Simulation summary

cotunnite (PbCl2) in Pnma by r²SCAN -> computed electronic band gap 4.31 eV; vs experiment: band gap = 4.86 eV (orthorhombic, 5 K, from n=1 and n=2 excitons, assumed hydrogenic, exciton series)